TcZrP (P-62m) was studied in r2SCAN meta-GGA, where its formation enthalpy equals -1.17 eV atom⁻¹.

Within r2SCAN+rVV10, Zn2P2Se3S3 (R-3) is found to have a formation enthalpy of -0.45 eV atom⁻¹.

InIr2Th2 (P4/mbm) was studied in r2SCAN meta-GGA, where its formation enthalpy equals -0.93 eV atom⁻¹.

Within r2SCAN+rVV10, TlSrBr3 (Cmcm) is found to have a formation enthalpy of -1.82 eV atom⁻¹.

Within r2SCAN+rVV10, magnesium scandium selenide spinel is found to have a formation enthalpy of -1.83 eV atom⁻¹.

In experiments on GaF3 (R-3c), the formation enthalpy is -1164 kJ/mol. Within r2SCAN meta-GGA, gallium(III) fluoride (GaF3) (R-3c) is found to have a formation enthalpy of -2.90 eV atom⁻¹.

Hf3KSb2 (P4/mmm) was studied in r2SCAN+rVV10, where its formation enthalpy equals -0.54 eV atom⁻¹.

Within r2SCAN meta-GGA, Pt2PdCs2S4 (Fmmm) is found to have a formation enthalpy of -0.90 eV atom⁻¹.

ZnIr3B2 (I-4m2) was studied in r2SCAN meta-GGA, where its formation enthalpy equals -0.29 eV atom⁻¹.

Cu3Ca4P3 (R3m) was studied in r2SCAN meta-GGA, where its formation enthalpy equals -0.89 eV atom⁻¹.

PbPtYLi (F-43m) was studied in r2SCAN meta-GGA, where its formation enthalpy equals -0.83 eV atom⁻¹.

ordered K0.8Li1.2O (I4/mmm) was studied in r2SCAN meta-GGA, where its formation enthalpy equals -1.62 eV atom⁻¹.

As measured, TiS (P63/mmc) has a formation enthalpy of -65 kcal/mol (298 K). titanium monosulphide (TiS) (P-6m2) was studied in r2SCAN meta-GGA, where its formation enthalpy equals -1.65 eV atom⁻¹.

Within r2SCAN meta-GGA, Al3ThLa (Cmcm) is found to have a formation enthalpy of -0.46 eV atom⁻¹.

Within r2SCAN meta-GGA, Sc2Zn2Cu5S8 (Pm) is found to have a formation enthalpy of -0.99 eV atom⁻¹.

Y2CaSe4 (R-3m) was studied in HSE06+D3, where its formation enthalpy equals -2.18 eV atom⁻¹.